r2SCANh predicts that CaNiO<sub>6</sub>Si<sub>2</sub> clinopyroxene has a computed electronic band gap of 5.32 eV.